Computed values

* trigonal Ca3 Cu2 P4 Zn2 (space group P-3m1, No. 164): BEEF-vdW bulk modulus B 66 GPa
* hexagonal Hf2 In1 P1 (space group P63/mmc, No. 194): SCAN+rVV10 DOS near EF (about ±0.2 eV) 0.284 states/eV per atom